| compound | space group | system | method | DOS near EF (about ±0.2 eV) [states/eV per atom] | strain energy Es [meV/atom] | uniaxial tensile stress (negative in compression) [GPa] |
|---|---|---|---|---|---|---|
| ZnInF6 | R-3, rhombohedral | +2.4% axial strain in the [0001] direction | DFT-PBEsol | 1.093 | 1.375 | 0.939 |